First-principles data

LuBSe3 (R-3c); LDA; formation energy per atom: -0.80 eV per atom
gray tin (tin), (001) plane strained biaxially by +0.5%; GFN1-xTB (tight binding); E(ε) − E(0): 0.335 meV atom⁻¹; mean biaxial stress (tension positive): 0.294 GPa